First-principles data

Compound	Method	Remark	Result
hexagonal Ru7B3 (0001) grown on face-centered cubic Au (111)	r²SCAN+rVV10	-	W_sep 3.43 J/m²; shortest nearest-neighbor distance across the interface 2.72 Å; interfacial contact potential -0.575 eV
stannite-type Ag2ZnSnS4 (110) grown on tetragonal SrS2 (100)	r²SCAN+rVV10	-	W_sep 0.746 J/m²; shortest nearest-neighbor distance across the interface 2.42 Å; interface dipole (ID) 0.663 eV
I4/mcm Hf2Si(001) on F-43m GaP(110)	r²SCAN+rVV10	this method failed a lab check: work of separation	W_sep 2.95 J/m²
P6/mmm YCo5(11-21) on Pm-3m RbCaF3(100)	r²SCAN+rVV10	this method failed a lab check: work of separation	W_sep 1.03 J/m²
cubic YPt3 (111) grown on rhombohedral Bi (0001)	r²SCAN+rVV10	-	W_sep 1.82 J/m²; shortest nearest-neighbor distance across the interface 2.66 Å; interfacial contact potential 0.230 eV
body-centered cubic Nb (110) grown on orthorhombic LaScO3 (001), coincidence cell 2	r²SCAN+rVV10	this method failed a lab check: work of separation	W_sep 2.15 J/m²
rhombohedral Al2O3 (11-23) grown on cubic LiCl (100)	r²SCAN+rVV10	-	W_sep 1.19 J/m²; shortest nearest-neighbor distance across the interface 1.97 Å; interface dipole (ID) -0.478 eV
ReO3-type ScF3 (110) grown on monoclinic Ga2O3 (100)	r²SCAN+rVV10	-	W_sep 0.663 J/m²; shortest nearest-neighbor distance across the interface 1.91 Å; interface dipole (ID) 2.39 eV